Calculated properties

- H-terminated Si(100)-(2×1) (one H per dimer atom) after addition of 5.1 HCl per nm², recoil ejection of Cl from the surface, momentum imparted along the outward normal to the topmost atom, Cl, held to the surface by 1 Cl-Si bond, 1.18 nm² surface cell at 0 K: DFT-r2SCAN (remark: Bader's method divides the host's own bonds unreliably) pre-recoil average Bader net charge of the silicon atoms bonded to it 1.86 e